Simulation summary

CaTi2O5 (space group Pmmn), (010) surface, 5.9 Å film / PBE / VBM depth below vacuum: 6.69 eV
MgZnSe2 (space group R3m), (11-20) surface, 6.2 Å film / PBE / ⟨dNN⟩: 2.462 Å / extent of the slab's atomic coordinates along the surface normal: 4.509 Å / minimum nearest-neighbour distance: 2.401 Å
CsCl-type ruthenium monosilicide, (110) facet, d_slab = 8.2 Å / PET-OMAD-S (machine-learned potential) / surface energy: 1.80 J/m^2
ZrSnS4 (space group Imma), neutral S vacancy (next to 1 Sn and 2 Zr), 24-atom cell, from the pure elements / PBE (remark: doubtful: it includes the strain energy of another functional's geometry) / E_f: 1.49 eV
orthorhombic copper germanium selenide (space group Imm2), (010) facet, d_slab = 17.8 Å / PBEsol (remark: doubtful: it includes the strain energy of another functional's geometry) / surface energy: 0.32 J/m^2
L12 ScIr3, (111) facet, d_slab = 9.0 Å / PBE / E_vac − EF: 4.26 eV
Ge3Si (space group C2/m), neutral silicon on the germanium site (site 2 of 2), +0.8% equibiaxial strain in (100) ∥ cubic {111}, supercell size: 32 atoms / PBEsol / avg. 1NN radial relaxation around the defect (+ outward, − inward): -0.039 Å / maximum host-atom displacement: 0.042 Å
InGaP2 (space group Pmn21), (100) surface, 8.1 Å film / PBE / electron affinity: 3.74 eV